First-principles data

* tetragonal Ti2NbZn (space group P4/mmm), neutral titanium vacancy, simulation box of 32 atoms: HSE12s DOS within ~0.4 eV of E_F 0.805 states/eV per atom
* cubic ZrV4W (space group F-43m), neutral zirconium vacancy, simulation box of 24 atoms: HSE06 hybrid DFT DOS within ~0.4 eV of E_F 0.769 states/eV per atom
* rhombohedral Sc8C3Se3O (space group R-3m), phosphorus replacing carbon, 1 of 6 replaced: HISS DOS within ~0.4 eV of E_F 0.266 states/eV per atom
* tetragonal LaRuCoB2 (space group I-4m2), neutral lanthanum vacancy, simulation box of 25 atoms: r2SCAN meta-GGA DOS within ~0.4 eV of E_F 0.475 states/eV per atom
* orthorhombic ZrNb2VN4 (space group Pmm2): r2SCAN+SOC DOS within ~0.4 eV of E_F 0.391 states/eV per atom
* triclinic SrAu11Cu (space group P-1), neutral gold vacancy (next to 8 Au and 2 Cu), simulation box of 26 atoms: DFT (PBEsol) DOS within ~0.4 eV of E_F 0.283 states/eV per atom
* Y4GeSnSe2 (space group I-4m2): DFT (PBEsol) DOS within ~0.4 eV of E_F 0.247 states/eV per atom
* tetragonal SrRhGeSi2 (space group I4mm), neutral rhodium vacancy, simulation box of 25 atoms: optB88-vdW DOS within ~0.4 eV of E_F 0.371 states/eV per atom